α-gallium oxide in R-3c, chromium dopant on a gallium site (Cr_Ga), neutral charge state, spin moment 3 μ_B, defect density 1×10²⁰ cm⁻³ by r2SCAN + T-matrix and Boltzmann transport (remark: this method missed its lab check; leaves out scattering by the defect's spin or reorientation) → phonon thermal conductivity normal to the c-axis at 300 K 15.7 W/(m K), κ_L ∥ c at 300 K 16.6 W/(m K)